First-principles data

With r2SCAN, we obtain for a neutral W vacancy (next to 6 Ta and 2 W) in Ta2W3 in R-3m (35-atom cell) an average DOS within approximately ±0.4 eV of the Fermi level of 0.512 states/eV per atom.

Calculations on the point defect Fe_Mo in TiNbMo₂ in P4/mmm (1 in 16) with r2SCAN yield an average DOS within approximately ±0.4 eV of the Fermi level of 1.085 states/eV per atom.

With r2SCAN, we obtain for the point defect Zr_Hf in HfRhCuAl in F4̄3m (1 in 8) an average DOS within approximately ±0.4 eV of the Fermi level of 0.540 states/eV per atom.

Calculations on the point defect V_Te× (next to 1 Au and 3 Ni) in AuNi₅Te₈ in I4̄m2 (28-atom cell) with optB88-vdW yield an average DOS within approximately ±0.4 eV of the Fermi level of 0.621 states/eV per atom.

With PBEsol, we obtain for Se substituting for P in MnFe4B2P in Fmmm (1 in 4) an average DOS within approximately ±0.4 eV of the Fermi level of 0.861 states/eV per atom, a DOS spin polarization near EF of -23.19 %, a total spin magnetic moment of the cell of 31.63 Bohr magnetons and a maximum local spin moment of 1.986 Bohr magnetons.

Calculations on the point defect Nb_Sn in FeZnSnO₄ in Imma (1 in 4) with HSE06 yield an average DOS within approximately ±0.4 eV of the Fermi level of 0.006 states/eV per atom, a total spin magnetic moment of the cell of 15 Bohr magnetons and a maximum local spin moment of 3.594 Bohr magnetons.

With PBEsol, we obtain for a neutral Ti vacancy in TiRhPdCu in Pmmm (32-atom cell) an average DOS within approximately ±0.4 eV of the Fermi level of 0.458 states/eV per atom.

With r2SCAN+SOC, we obtain for Ti substituting for V (site 1 of 2) in Ta2NbV2N5 in P3m1 (1 in 8) an average DOS within approximately ±0.4 eV of the Fermi level of 0.245 states/eV per atom.

With LAK, we obtain for the point defect W_Ir× (next to 12 Ir) in WIr₇ in Fm3̄m (32-atom cell) an average DOS within approximately ±0.4 eV of the Fermi level of 0.681 states/eV per atom.

Calculations on RhP₃ in Im3̄ with rMS-RPBEl yield an average DOS within approximately ±0.4 eV of the Fermi level of 0.123 states/eV per atom.

With r2SCAN+rVV10, we obtain for the point defect V_Sc× (next to 4 Cu, 3 Ru, 6 Sc and 1 Zn) in Sc₄RuCu₂Zn in R3̄m (32-atom cell) an average DOS within approximately ±0.4 eV of the Fermi level of 0.621 states/eV per atom.

Calculations on La₃Co₃Ni₃As₅P in P1 (middle pair) with HISS yield an average DOS within approximately ±0.4 eV of the Fermi level of 0.328 states/eV per atom.

Calculations on TiMoSiGe in Pmm2 with HSEsol yield an average DOS within approximately ±0.4 eV of the Fermi level of 0.412 states/eV per atom.

Calculations on the point defect Mn_Ta in Ta₂GaC MAX phase (1 in 16) with HSE06 yield an average DOS within approximately ±0.4 eV of the Fermi level of 0.273 states/eV per atom, a DOS spin polarization near EF of -0.86 %, a total spin magnetic moment of the cell of 4.042 Bohr magnetons and a maximum local spin moment of 3.874 Bohr magnetons.

Calculations on Heusler ScNi₂In with TM yield an average DOS within approximately ±0.4 eV of the Fermi level of 0.668 states/eV per atom.

With BEEF-vdW, we obtain for NpOS in P4/nmm (remark: doubtful) an average DOS within approximately ±0.4 eV of the Fermi level of 1.443 states/eV per atom and a DOS spin polarization near EF of 99.37 %.